DFT results

DFT-r2SCAN run on beta-Ga2O3 (C2/m) containing 1.6×10²¹ hafnium atoms per cubic centimeter in place of 4.17% of its gallium atoms, r2SCAN cell dimensions of the dopant-free crystal, periodic neutral dopants on 6-coordinate sites with O ligands, local point group m, spin-orbit effects excluded (remark: not checked against measurements) finished: impurity potential seen by electrons 1.21 eV from EC at a crystal momentum transfer of 0.67 Å⁻¹ (rms matrix element × V_cell) = 6 eV Å³
DFT-r2SCAN run on InGaZnO4 in the R3m structure with 25% Y occupancy of the Ga positions (dopant density 3.1×10²¹ cm⁻³), Ga and Zn on separate crystal planes, periodically arranged neutral dopants, cell fixed to the undoped r2SCAN one, spin-orbit interaction omitted (remark: not checked against measurements) finished: impurity potential seen by electrons 2.69 eV from EC at a crystal momentum transfer of 1.12 Å⁻¹ (rms matrix element × V_cell) = 80 eV Å³
TASK on r2SCAN geometries run on 0.463 at.% Sn-substituted Ge (Fd-3m, impurity density 2.0×10²⁰ cm⁻³), neutral dopants in a periodic supercell, undoped r2SCAN lattice parameters, without SOC, CBM taken at L (remark: not checked against measurements) finished: impurity potential seen by electrons 0.03 eV from EC at a crystal momentum transfer of 1.11 Å⁻¹ (rms matrix element × V_cell) = 34 eV Å³
DFT-r2SCAN run on InAs (space group F-43m) doped with 5.6×10²⁰ cm⁻³ Tl occupying 3.12% of the In sublattice, regular array of uncharged dopant atoms, r2SCAN+rVV10-optimized cell of the undoped host, spin-orbit effects omitted (remark: not checked against measurements) finished: impurity potential seen by electrons 1.27 eV from EC at a crystal momentum transfer of 0.90 Å⁻¹ (rms matrix element × V_cell) = 57 eV Å³
HSE06 on r2SCAN geometries run on 4H polytype of SiC (P6₃mc) in which antimony occupies 1.56% of the silicon sites (7.6×10²⁰ dopants per cm³), dopants: neutral and periodic, site: hexagonal, neighbors: 4 C, lattice: undoped r2SCAN, site symmetry: 3m, SOC: off (remark: not checked against measurements; another form is close in energy, and other methods may prefer it) finished: impurity potential seen by electrons 0.00 eV from EC at a crystal momentum transfer of 1.18 Å⁻¹ (rms matrix element × V_cell) = 3 eV Å³
HSE06 on r2SCAN geometries run on heavily arsenic-doped 3C-SiC (F-43m, doping concentration 1.8×10²¹ cm⁻³, 3.7% C-site substitution), periodic dopants in the neutral charge state, lattice vectors of the r2SCAN-relaxed undoped host, spin-orbit effects omitted (remark: not checked against measurements) finished: impurity potential seen by electrons 0.89 eV from EC at a crystal momentum transfer of 0.96 Å⁻¹ (rms matrix element × V_cell) = 74 eV Å³
HSE06 on r2SCAN geometries run on tetragonal SnO2 (P42/mnm) with 4.17% of the Sn atoms replaced by Sb (1.1×10²¹ cm⁻³), periodic dopants in the neutral charge state, lattice vectors of the r2SCAN-relaxed undoped host, spin-orbit effects omitted (remark: not checked against measurements) finished: impurity potential seen by electrons 1.50 eV from EC at a crystal momentum transfer of 0.65 Å⁻¹ (rms matrix element × V_cell) = 100 eV Å³
HSE06 on r2SCAN geometries run on 0.781 at.% Si-substituted Ge (Fd-3m, impurity density 3.4×10²⁰ cm⁻³), neutral dopants in a periodic supercell, undoped r2SCAN lattice parameters, without SOC, CBM taken at L (remark: not checked against measurements) finished: impurity potential seen by electrons 0.02 eV from EC at a crystal momentum transfer of 0.96 Å⁻¹ (rms matrix element × V_cell) = 14 eV Å³
LAK on r2SCAN geometries run on InGaZnO4 (R3m) with Hf on 11.1% of the In sites (1.4×10²¹ cm⁻³), crystal with Ga and Zn in separate layers, periodic array of neutral dopants, at the undoped r2SCAN lattice, site symmetry m, no spin-orbit coupling (remark: not checked against measurements; another form is close in energy, and other methods may prefer it) finished: impurity potential seen by electrons 1.51 eV from EC at a crystal momentum transfer of 0.73 Å⁻¹ (rms matrix element × V_cell) = 38 eV Å³
DFT-r2SCAN run on GaAs (space group F-43m) doped with 3.4×10²⁰ cm⁻³ Te occupying 1.56% of the As sublattice, periodic dopants in the neutral charge state, lattice vectors of the r2SCAN-relaxed undoped host, spin-orbit effects omitted (remark: not checked against measurements) finished: impurity potential seen by electrons 0.43 eV from EC at a crystal momentum transfer of 0.96 Å⁻¹ (rms matrix element × V_cell) = 31 eV Å³
LAK on r2SCAN geometries run on tetragonal SnO2 (P42/mnm) with 4.17% of the Sn atoms replaced by P (1.1×10²¹ cm⁻³), periodic dopants in the neutral charge state, lattice vectors of the r2SCAN-relaxed undoped host, spin-orbit effects omitted (remark: not checked against measurements) finished: impurity potential seen by electrons 1.50 eV from EC at a crystal momentum transfer of 0.65 Å⁻¹ (rms matrix element × V_cell) = 6 eV Å³
LAK on r2SCAN geometries run on SnO2 (P42/mnm) with Zr on 4.17% of the Sn sites (1.1×10²¹ cm⁻³), periodic array of neutral dopants, at the undoped r2SCAN lattice, no spin-orbit coupling (remark: not checked against measurements) finished: impurity potential seen by electrons 1.50 eV from EC at a crystal momentum transfer of 0.65 Å⁻¹ (rms matrix element × V_cell) = 62 eV Å³
TASK on r2SCAN geometries run on SnO2 (P42/mnm) with Cl on 1.56% of the O sites (8.6×10²⁰ cm⁻³), periodic array of neutral dopants, at the undoped r2SCAN lattice, site symmetry mm2, no spin-orbit coupling (remark: not checked against measurements; another form is close in energy, and other methods may prefer it) finished: impurity potential seen by electrons 1.28 eV from EC at a crystal momentum transfer of 0.66 Å⁻¹ (rms matrix element × V_cell) = 59 eV Å³
HSE06 on r2SCAN geometries run on heavily fluorine-doped ZnO (P63mc, 2.78% of the oxygen replaced, 1.2×10²¹ dopant atoms/cm³), periodic dopants in the neutral charge state, lattice vectors of the r2SCAN-relaxed undoped host, spin-orbit effects omitted (remark: not checked against measurements) finished: impurity potential seen by electrons 1.05 eV from EC at a crystal momentum transfer of 0.60 Å⁻¹ (rms matrix element × V_cell) = 41 eV Å³
LAK on r2SCAN geometries run on Ge (Fd-3m) with Sb on 0.463% of the Ge sites (2.0×10²⁰ cm⁻³), periodic array of neutral dopants, at the undoped r2SCAN lattice, no spin-orbit coupling, conduction band edge taken at L (remark: not checked against measurements) finished: impurity potential seen by electrons 0.03 eV from EC at a crystal momentum transfer of 1.11 Å⁻¹ (rms matrix element × V_cell) = 21 eV Å³
DFT-r2SCAN run on Sb-substituted 4H-SiC (P63mc, 2.08% of Si atoms replaced, dopant density 1.0×10²¹ cm⁻³), dopants: neutral and periodic, site: hexagonal, neighbors: 4 C, lattice: undoped r2SCAN, site symmetry: 3m, SOC: off (remark: not checked against measurements; another form is close in energy, and other methods may prefer it) finished: impurity potential seen by electrons 0.00 eV from EC at a crystal momentum transfer of 1.18 Å⁻¹ (rms matrix element × V_cell) = 15 eV Å³
DFT-r2SCAN run on InGaZnO4 (R3m) with W on 25% of the In sites (3.1×10²¹ cm⁻³), crystal with Ga and Zn in separate layers, periodic array of neutral dopants, at the undoped r2SCAN lattice, no spin-orbit coupling (remark: not checked against measurements; dopant states pin the Fermi level, so the carrier count is an estimate) finished: impurity potential seen by electrons 2.69 eV from EC at a crystal momentum transfer of 1.12 Å⁻¹ (rms matrix element × V_cell) = 24 eV Å³
DFT-r2SCAN run on InGaZnO4 (R3m) with Ti on 11.1% of the Zn sites (1.4×10²¹ cm⁻³), crystal with Ga and Zn in separate layers, periodic array of neutral dopants, at the undoped r2SCAN lattice, no spin-orbit coupling (remark: not checked against measurements; dopant states pin the Fermi level, so the carrier count is an estimate) finished: impurity potential seen by electrons 1.51 eV from EC at a crystal momentum transfer of 0.73 Å⁻¹ (rms matrix element × V_cell) = 16 eV Å³
LAK on r2SCAN geometries run on β polymorph of Ga2O3 (C2/m) with 6.3×10²⁰ tantalum atoms per cm³ in place of 1.67% of its gallium atoms, neutral dopant in a periodic supercell, site coordinated by 6 O, undoped r2SCAN lattice parameters, without SOC (remark: not checked against measurements) finished: impurity potential seen by electrons 0.92 eV from EC at a crystal momentum transfer of 0.56 Å⁻¹ (rms matrix element × V_cell) = 5 eV Å³
DFT-r2SCAN run on heavily bismuth-doped 3C-SiC (F-43m, doping concentration 1.8×10²¹ cm⁻³, 3.7% C-site substitution), periodic dopants in the neutral charge state, lattice vectors of the r2SCAN-relaxed undoped host, spin-orbit effects omitted (remark: not checked against measurements) finished: impurity potential seen by electrons 0.89 eV from EC at a crystal momentum transfer of 0.96 Å⁻¹ (rms matrix element × V_cell) = 150 eV Å³
TASK on r2SCAN geometries run on GaAs (space group F-43m) doped with 3.4×10²⁰ cm⁻³ Se occupying 1.56% of the As sublattice, periodic dopants in the neutral charge state, lattice vectors of the r2SCAN-relaxed undoped host, spin-orbit effects omitted (remark: not checked against measurements) finished: impurity potential seen by electrons 0.43 eV from EC at a crystal momentum transfer of 0.96 Å⁻¹ (rms matrix element × V_cell) = 100 eV Å³
DFT-r2SCAN run on germanium (space group Fd-3m) with a substitutional tin concentration of 1.4×10²¹ atoms/cm³ (3.12 at.%), neutral dopants in a periodic supercell, undoped r2SCAN lattice parameters, without SOC, CBM taken at L (remark: not checked against measurements) finished: impurity potential seen by electrons 0.03 eV from EC at a crystal momentum transfer of 1.11 Å⁻¹ (rms matrix element × V_cell) = 35 eV Å³
r2SCAN on r2SCAN+rVV10 geometries run on 2H-MoS2 (P63/mmc) with 12.5% of the Mo atoms replaced by Re (2.3×10²¹ cm⁻³), bulk layered compound, periodic impurities in the neutral charge state, lattice vectors from r2SCAN+rVV10 before doping, SOC off (remark: not checked against measurements) finished: impurity potential seen by electrons 0.02 eV from EC at a crystal momentum transfer of 1.14 Å⁻¹ (rms matrix element × V_cell) = 17 eV Å³
DFT-r2SCAN run on InGaZnO4:Hf (R3m) at a doping concentration of 4.9×10²⁰ cm⁻³ (4% of Ga replaced), Ga and Zn on separate crystal planes, periodically arranged neutral dopants, cell fixed to the undoped r2SCAN one, spin-orbit interaction omitted (remark: not checked against measurements) finished: impurity potential seen by electrons 0.80 eV from EC at a crystal momentum transfer of 0.50 Å⁻¹ (rms matrix element × V_cell) = 8 eV Å³
LAK on r2SCAN geometries run on bulk InAs (F-43m) in which Bi substitutes for 6.25% of the As (N_Bi = 1.1×10²¹ cm⁻³), regular array of uncharged dopant atoms, r2SCAN+rVV10-optimized cell of the undoped host, spin-orbit effects omitted (remark: not checked against measurements) finished: impurity potential seen by electrons 1.19 eV from EC at a crystal momentum transfer of 1.03 Å⁻¹ (rms matrix element × V_cell) = 21 eV Å³
DFT-r2SCAN run on β-Ga2O3 (C2/m) with Sc on 8.33% of the Ga sites (3.2×10²¹ cm⁻³), periodic array of neutral dopants, site beside 6 O, at the undoped r2SCAN lattice, no spin-orbit coupling (remark: not checked against measurements) finished: impurity potential seen by electrons 1.74 eV from EC at a crystal momentum transfer of 0.87 Å⁻¹ (rms matrix element × V_cell) = 24 eV Å³
TASK on r2SCAN geometries run on InGaZnO4 in the R3m structure with 11.1% Hf occupancy of the Ga positions (dopant density 1.4×10²¹ cm⁻³), Ga and Zn on separate crystal planes, periodically arranged neutral dopants, cell fixed to the undoped r2SCAN one, spin-orbit interaction omitted (remark: not checked against measurements) finished: impurity potential seen by electrons 1.51 eV from EC at a crystal momentum transfer of 0.73 Å⁻¹ (rms matrix element × V_cell) = 48 eV Å³
TASK on r2SCAN geometries run on hexagonal ZnO (P63mc) in which Hf substitutes for 2.08% of the Zn (dopant concentration 8.8×10²⁰ cm⁻³), periodic dopants in the neutral charge state, lattice vectors of the r2SCAN-relaxed undoped host, spin-orbit effects omitted (remark: not checked against measurements) finished: impurity potential seen by electrons 1.05 eV from EC at a crystal momentum transfer of 0.60 Å⁻¹ (rms matrix element × V_cell) = 28 eV Å³
TASK on r2SCAN geometries run on beta-Ga2O3 (C2/m) containing 3.2×10²¹ chlorine atoms per cubic centimeter in place of 5.56% of its oxygen atoms, periodic array of neutral dopants, site beside 3 Ga (1 of them tetrahedral), at the undoped r2SCAN lattice, no spin-orbit coupling (remark: not checked against measurements) finished: impurity potential seen by electrons 1.74 eV from EC at a crystal momentum transfer of 0.87 Å⁻¹ (rms matrix element × V_cell) = 33 eV Å³
HSE06 on r2SCAN geometries run on hexagonal GaN (P63mc) in which Si substitutes for 2.08% of the Ga (dopant concentration 9.2×10²⁰ cm⁻³), periodic dopants in the neutral charge state, lattice vectors of the r2SCAN-relaxed undoped host, spin-orbit effects omitted (remark: not checked against measurements) finished: impurity potential seen by electrons 1.21 eV from EC at a crystal momentum transfer of 0.61 Å⁻¹ (rms matrix element × V_cell) = 27 eV Å³
TASK on r2SCAN geometries run on bulk InP (F-43m) in which S substitutes for 6.25% of the P (N_S = 1.2×10²¹ cm⁻³), regular array of uncharged dopant atoms, r2SCAN+rVV10-optimized cell of the undoped host, spin-orbit effects omitted (remark: not checked against measurements) finished: impurity potential seen by electrons 0.81 eV from EC at a crystal momentum transfer of 1.07 Å⁻¹ (rms matrix element × V_cell) = 56 eV Å³
DFT-r2SCAN run on β polymorph of Ga2O3 (C2/m) with 6.3×10²⁰ tungsten atoms per cm³ in place of 1.67% of its gallium atoms, r2SCAN cell dimensions of the dopant-free crystal, periodic neutral dopants on 6-coordinate sites with O ligands, local point group m, spin-orbit effects excluded (remark: not checked against measurements; dopant states pin the Fermi level, so the carrier count is an estimate) finished: impurity potential seen by electrons 0.92 eV from EC at a crystal momentum transfer of 0.56 Å⁻¹ (rms matrix element × V_cell) = 21 eV Å³